DFT results

fergusonite YVO4, Ta_Y, 1-in-4 replacement
functional: DFT-r2SCAN
total spin moment ms of the cell: 2 Bohr magnetons
maximum local spin moment: 0.891 Bohr magnetons

CsK2CoO2 in I4/mmm, tetragonal, neutral V_Cs, 30-atom supercell
functional: DFT-PBEsol
computed maximum gap around the Fermi energy: 1.004 eV
computed energy of the lowest unoccupied state relative to the highest occupied state: 0.000 eV

Sr2Ag5Al3 in C222, orthorhombic, Cd_Ag (site 4 of 4), 1-in-15 replacement
functional: DFT-PBEsol
length of lattice vector a: 6.197 Å
unit-cell parameter b: 6.255 Å
c-axis length: 11.36 Å
average distance from the impurity site to the 5 nearest atoms: 2.751 Å
volume change per atom: 1.124 %

Ag2In2SO3 in Pm, monoclinic, neutral V_Ag (next to 1 O and 1 S), relative to the pure elements, supercell of 32 atoms
functional: DFT-PBEsol
remark: doubtful: a reported test of magnetic order or of stability may not show what is said of it
formation enthalpy: 0.2 eV

BiTeSe4 in P2/m, sheet, 4 layers
functional: r²SCAN+D3(BJ)
average distance from each atom to its closest neighbor: 2.811 Å
vertical distance between the top and bottom atoms: 21.75 Å
mean interlayer spacing ⟨d⟩: 6.115 Å

MgPbSnS3(11-20) surface in P3m1, trigonal, 5.9 Å thick film
functional: DFT-PBEsol
average distance from each atom to its closest neighbor: 2.531 Å
slab thickness between the outermost nuclei: 4.113 Å
minimum interatomic distance: 2.374 Å

AgCu7 in P2/m, monoclinic, Cd_Cu (site 5 of 5), 1-in-28 replacement
functional: DFT-HSE06
electronic density of states near the Fermi level (within about 0.4 eV): 0.225 states/eV per atom

KNa2NiO2 in I4/mmm, tetragonal, neutral V_Na, 30-atom supercell
functional: r²SCAN+rVV10
total spin moment ms of the cell: 6 Bohr magnetons
maximum local spin moment: 1.005 Bohr magnetons

Hf3SnS8 in R-3m
functional: DFT-PBEsol
E_f: -1.3 eV per atom

Ca2Ag5Zn2 in P4/mmm, tetragonal, Au_Zn, 1-in-8 replacement
functional: HSE12s
electronic density of states near the Fermi level (within about 0.4 eV): 0.344 states/eV per atom

CsBr(10-10) surface in P63/mmc, hexagonal, 12.9 Å thick film
functional: HSE12
electron affinity χ: 0.6 eV

Ca2LaRh in Cmcm, (110) surface, 7.5 Å film
functional: DFT-r2SCAN
surface energy σ: 0.8 J m⁻²